CuPd<sub>5</sub> (Cmmm), biaxial ε<sub>∥</sub> = +1.5%, (001) plane by PET-OMAD-S (machine-learned potential) => strain energy E<sub>s</sub> 2.090 meV atom⁻¹, half-trace of the in-plane stress tensor (compression negative) 1.550 GPa
CaAg<sub>2</sub>SiS<sub>4</sub> (Pmn2<sub>1</sub>), biaxial ε<sub>∥</sub> = +3%, (001) plane by r²SCAN => unit-cell parameter a 8.781 Å, lattice parameter b 6.930 Å, lattice constant c 6.203 Å, crystal density 3.626 g/cm^3, nearest-neighbor distance averaged over all atoms 2.314 Å, shortest S nearest-neighbour distance 2.128 Å